Simulation summary

- Nb5VN3 (Cm), -1.5% biaxial strain in the (001) plane: PET-MAD-S 1.6 (machine-learned potential) elastic strain energy 5.241 meV atom⁻¹, average in-plane normal stress (+ tensile, − compressive) -4.422 GPa